- am-InGaZnO$_4$, Zn atom (bonded to 4 O; 2.78 Å from the defect) at an O vacancy holding one H (charge +1; as H on metal; the missing O was bonded to 1 Ga and 2 Zn; nearest metals Zn at 1.9 Å, Zn at 2.1 Å, Ga at 2.1 Å, Zn at 2.8 Å and In at 3.3 Å): r²SCAN (remark: not checked against measurements; a learned potential made the glass; includes a lasting rearrangement of the glass; without the cell's charged background, about 0.2 eV higher per unit of positive charge; with the core hole its sign may differ) initial-state zinc 1s core-electron binding energy minus its mean value in the film without defects 0.18 eV, initial-state ΔBE(Zn 1s) vs. the same atom without the defect 0.25 eV
- (0001)-oriented alpha-quartz SiO$_2$ substrate with 9.7 geminal surface hydroxyls per nm², ordered monolayer of the aminosilane C12H29NSi (O-H* + R-SiMe2(NMe2) → O-SiMe2R* + HNMe2, R = octyl), 2.44 × 10¹⁴ molecules/cm², 2 per cell: rev-vdW-DF2 (remark: not checked against measurements) per-molecule reaction energy ΔE$_r$ (from the uncoated surface and gaseous reactant, ΔE$_r$ < 0 favorable) -0.95 eV, ΔE$_{rxn}$ per unit area (vs uncoated surface + gas, negative if exothermic) -2.3 eV/nm²
- Sn-substituted Pbca Hf$_{0.5}$Zr$_{0.5}$O$_2$ (antipolar orthorhombic), Sn/(all cations) = 37.5%, zero external stress, random alloy modelled by one Sn$_{12}$Hf$_{10}$Zr$_{10}$O$_{64}$ SQS: r²SCAN+rVV10 effective coordination number of Sn 6.8, mean bond length at Sn sites 2.130 Å, effective coordination number of Hf 6.9, mean bond length at Hf sites 2.135 Å, effective coordination number of Zr 6.8, mean bond length at Zr sites 2.147 Å
- Cu [No. 225], (301) slab, non-reconstructed, misoriented from the (100) plane: r²SCAN+rVV10 on rescaled PBEsol geometries (remark: not checked against measurements) surface energy 2.2 J/m²; vs measured: Cu (Fm-3m): mean surface energy 1.7 J/m² (solid-vapor)
- rutile TaO$_2$, at the r2SCAN equilibrium geometry: GGA-PBEsol (remark: the lattice has imaginary phonons at 295 K in one or more functionals) resistivity–mean free path product for transport along a, constant-λ approximation 20.0 ×10⁻¹⁶ Ω m², c-axis ρ₀λ figure of merit in the constant-mean-free-path approximation 6.15 ×10⁻¹⁶ Ω m², ρ$_{0λ}$ from the directionally averaged conductivity in the constant-mean-free-path approximation 11.4 ×10⁻¹⁶ Ω m²
- reaction Ru(C2H5)Cp(CO)2(g) + 8 O2(g) → Ru(s) + 9 CO2(g) + 5 H2(g): ωB97M(2) with measured sublimation enthalpies (remark: the same calculation in ωB97M-V missed its lab check) reaction enthalpy at 298 K -33.48 eV
- reaction Co(Me-amd)2(g) + 2/3 Si3H8(g) → CoSi2(s) + HMe-amd(g) + CH3NCNCH3(g) + 1/2 C2H4(g) + 8/3 H2(g), HMe-amd: N,N'-dimethylacetamidine, Me-amd: N,N'-dimethylacetamidinate: ωB97M-V with measured sublimation enthalpies and rev-vdW-DF2's formation energy of the solid (remark: this method missed its lab check) reaction enthalpy at 298 K -1.42 eV
- amorphous indium gallium zinc oxide with an atomic ratio of In:Ga:Zn = 1:3:2, Ga atom (bonded to 4 O; 3.89 Å from the defect) at an O vacancy (charge +2; the missing O was bonded to 2 Ga and 1 Zn; nearest metals Ga at 2.3 Å, Zn at 2.7 Å, Ga at 3.2 Å, Ga at 3.4 Å and Zn at 3.5 Å): r²SCAN (remark: not checked against measurements; a learned potential made the glass; without the cell's charged background, about 0.2 eV higher per unit of positive charge; with the core hole its sign may differ) initial-state gallium 1s core-electron binding energy minus its mean value in the film without defects 0.14 eV, initial-state ΔBE(Ga 1s) vs. the same atom without the defect 0.13 eV
- the reaction Ta(NH2)F4* → Ta(NH)F4* + H* on N-terminated ε-TaN(10-11): harmonic transition-state theory on rev-vdW-DF2 (remark: this method missed its lab check on barriers) 200 °C forward rate constant, log10(k/s⁻¹) 0.3, 300 °C forward rate constant, log10(k/s⁻¹) 2.5, 400 °C forward rate constant, log10(k/s⁻¹) 4.0, log10 k$_b$ (s⁻¹ per site, unit coverages) at 300 °C -6.5
- [Hg(C$_2$H$_3$N$_3$)(OH)(H$_2$O)]+ in water, T-shaped, singlet, ligand bound by 1 ring N, protonated at ring N; ligand, in any protonation state: 1,2,4-triazole: B3LYP-D4/C-PCM with no outer waters r(O–H) for the most positive H 0.970 Å, ZPE correction 256.9 kJ mol⁻¹, co-ordination number of the mercury centre 3
- bare monoclinic HfO2(-111), surface Hf atom (bonded to H and 6 O; 0.8 Å below the adsorbate-free surface's top heavy atom) beside reacted SiH4 (split into SiH3 (on O) and H (on Hf)), coverage 0.76 per nm²: r²SCAN+rVV10 (remark: other products may be lower) bonded Hf–H distance 1.87 Å, min. Hf-O bond distance 2.09 Å, maximum bond distance r$_{max}$(Hf–O) 2.32 Å
- gaseous TaO2I, name: iododioxotantalum: ωB97M-V without VV10//ωB97X-D3(BJ) (remark: not checked against measurements) electronic contribution to the mean static polarizability 11.4 Å³
- the reaction AlCl3F* → AlCl3* + F* on Al/Rh-terminated RhAl(110): harmonic transition-state theory on optB88-vdW//rev-vdW-DF2 (remark: the same calculation in rev-vdW-DF2 missed its lab check on barriers; only an estimate, as no saddle converged) 200 °C forward rate constant, log10(k/s⁻¹) -1.4, 300 °C forward rate constant, log10(k/s⁻¹) 1.1, 400 °C forward rate constant, log10(k/s⁻¹) 2.8, log10 k$_b$ (s⁻¹ per site, unit coverages) at 300 °C 4.4
- Al [Fm-3m], W migration by the vacancy mechanism, path: the lowest for long-range travel, on Al's site, paired with a vacancy of Al: RPBE (remark: the same calculation in PBEsol missed its lab check) activation volume for migration (positive when the barrier increases with pressure) 3.9 Å³, minimum ∂E$_m$/∂ε$_{biax}$ over orientations, (111) plane, tensile strain positive -53 meV/%, rate of change of the diffusion barrier with equibiaxial tensile strain in the (111) plane, highest value over orientations 13 meV/%, minimum strain derivative of the migration barrier over orientations, uniaxial stress along [100] (tensile strain positive) -81 meV/%, max. dE_m/dε over orientations (uniaxial stress ∥ [100], tensile ε > 0) 32 meV/%
- interstitial H near the interface of amorphous SiO2 on amorphous InGaZnO4, 5.7 Å into the amorphous SiO2 from interface 1, bonded to 1 O at charge +1, bonded to 1 Si at charge -1: HSE (remark: one site in one model; shallow levels aren't counted; its depth differs with its charge) charge state stable throughout the band gap of amorphous InGaZnO$_4$ 1 e
- Pt [No. 225], γ-line for a rigid shift of 1/6[11-2] on the (111) plane, ε$_{xx}$ = ε$_{yy}$ = −2%, with x and y in the plane: r²SCAN (remark: not checked against measurements) theoretical shear strength from the maximum slope of the γ-surface slip path, with relaxation only perpendicular to the slip plane 2.62 GPa, generalized stacking fault energy (GSFE) at the end of the slip path, relaxed only normal to the fault plane 242 mJ/m²
- gas-phase silylation Rh(EtCp)(chd) + SiH4 → Rh(SiH3)(chd) + EtCpH, EtCpH: 1-ethylcyclopentadiene, chd: 1,3-cyclohexadiene: ωB97X-D3(BJ) first reactant's reacting Rh–C bond length 2.21 Å, MBO(Rh–C) for the reacting bond in the first reactant 1.84, Hirshfeld charge of Rh in the first reactant 0.33 e, H–Si bond length (reacting bond, second reactant) 1.48 Å, Mayer bond order (MBO) of the reactive H–Si bond in the second reactant 0.96
- isolated Ge⁰–Br⁰ atom pair, state: lowest found, ratio: interaction energy / unscreened nuclear repulsion energy: scalar-relativistic r²SCAN (remark: not checked against measurements) screening function φ(1.2 Å) 0.00390, screening function φ(1.3 Å) 0.00270, screening function φ(1.4 Å) 0.00180, screening function φ(1.5 Å) 0.00112, screening function φ(1.6 Å) 0.000623, screening function φ(1.8 Å) -1.53e-05
- CCHCHCHC* + O* → CCHCHCC* + OH* step on the (211) surface of Ir: optB88-vdW//rev-vdW-DF2 (remark: not checked against measurements) reaction energy relative to isolated adsorbed species, without coadsorbate interactions 0.36 eV
- the gas-phase dissociation ZrHF3 → ZrHF2 + F: r²SCAN-D4//ωB97X-D3(BJ) (remark: not checked against measurements) bond strength (BDE, 0 K) 6.84 eV
- elementary step N$_2$H$_4$* → NH$_2$NH* + H* on Br-covered Mo(110) with 3.6 preadsorbed Br atoms per nm², surface cell area 1.12 nm²: RPBE//rev-vdW-DF2 (remark: not checked against measurements) reaction energy relative to isolated adsorbed species, without coadsorbate interactions -0.89 eV
- SiMe3Cl adsorbed on Si(100)-(2×1), with one Cl on each dimer atom, 0.85 intact molecules per nm²: RPA@PBEsol//r²SCAN+rVV10 (remark: not checked against measurements) adsorbate binding energy E$_b$ (more negative = stronger binding) -0.24 eV
- isolated Sn⁰–Te⁰ atom pair, lowest potential curve found, separated-atom asymptote set to zero: scalar-relativistic PBE0 (remark: not checked against measurements) interatomic potential at 2.4 Å -3.878 eV
- C$_2$H$_4$ on Si-terminated TaSi$_2$(10-12): r²SCAN+rVV10//rev-vdW-DF2 (remark: the same calculation in rev-vdW-DF2 missed its lab check) adsorption energy ΔE$_{ads}$ (exothermic negative) -1.29 eV, ΔE$_{form}$ (ref. CH$_4$(g) and H$_2$(g)) 1.33 eV
- the gas-phase ion-pair formation e⁻ + ZnCl(OPh) → Zn(OPh)⁺ + Cl⁻ + e⁻: PBE0-D3(BJ)//ωB97X-D3(BJ) (remark: not checked against measurements; a ground state's spin is unsure) thermochemical threshold E$_{th}$(0 K) 8.31 eV
- 3C-SiC (F-43m) with Al on 6.25% of the C sites (3.0×10²¹ cm⁻³), periodic array of neutral dopants, at the undoped r2SCAN lattice, site symmetry -43m: r²SCAN (remark: not checked against measurements) average distance from Al to its nearest neighbors 2.198 Å, Al offset from the regular lattice position 0.00 Å, magnetic moment per impurity atom 0.94 Bohr magnetons, average nearest-neighbor distance of the replaced atom in the undoped crystal 1.887 Å
- isolated Ba⁰–Re⁰ atom pair, collision treated classically, repulsive wall only, lowest state found, as a function of relative translational energy: scalar-relativistic CCSD(T) (remark: not checked against measurements) momentum-transfer cross section at 100 eV 5.72 Å², momentum-transfer cross section at 300 eV 3.80 Å²
- Al$_2$O$_3$/GaAs(001) stack (Ga-terminated substrate), Ga atom (bonded to 2 O at 1.85 to 1.95 Å and 2 As at 2.46 to 2.48 Å; 0.5 Å into the GaAs from the interface) in a stack: PBEsol ΔSCF on HSE06 geometries (remark: atoms' shifts narrowly missed their lab check; one small model of the interface) Ga 2p core-level shift with respect to the mean binding energy in the GaAs interior 0.32 eV, initial-state Ga 2p binding-energy shift with respect to the average line position in the GaAs interior -0.31 eV, Ga 2p final-state shift vs. the mean BE inside the GaAs layer 0.63 eV
- an O vacancy in a stack of amorphous HfO2 between TaN(001) electrodes, 3.7 Å from the electrode's outer plane at interface 2, in the amorphous HfO2, at a site bonded to 3 Hf, 8.0×10¹³ per cm²: LAK (remark: one site in one model) number of electrons donated to the metal gate by the defect, Bader partitioning 0.00
- surface reaction CH$_2$CHCHNC(a) → CH$_2$CHCH(a) + CN(a) over Ni-terminated Ni$_2$Si(100) (δ phase, axes b < a < c): harmonic transition-state theory on RPBE//rev-vdW-DF2 200 °C forward rate constant, log10(k/s⁻¹) 1.7, 300 °C forward rate constant, log10(k/s⁻¹) 3.7, 400 °C forward rate constant, log10(k/s⁻¹) 5.1, log10 k$_b$ (s⁻¹ per site, unit coverages) at 300 °C 2.6
- gaseous BMe2(SiCl3), name: dimethyl(trichlorosilyl)borane: ωB97M-V without VV10//ωB97X-D3(BJ) (remark: not checked against measurements) electronic contribution to the mean static polarizability 15.7 Å³
- adlayer of NiCp on Si-terminated NiSi2(111), surface cell area 1.54 nm²: rev-vdW-DF2 work function for an areal density of 2.6 adsorbates per nm² 4.08 eV, Bader net charge per adsorbed species (mean) at 2.6/nm² -0.70 e, work function for an areal density of 3.9 adsorbates per nm² 4.30 eV, Bader net charge per adsorbed species (mean) at 3.9/nm² -0.45 e